Computed values

1. F6 Ir1 Pd1 (space group P-31c): r2SCAN conduction-band effective mass 22.00 m0